DFT results

Task: estimate the RPBE result for Ru-site Sn in the Σ5 (310)/[001] symmetric tilt GB of RuAl with the CsCl structure (1.18 solute atoms per nm²) (remark: not checked against measurements).
Answer: most-stable-site segregation energy, bulk RuAl same-site reference, negative when bound -0.94 eV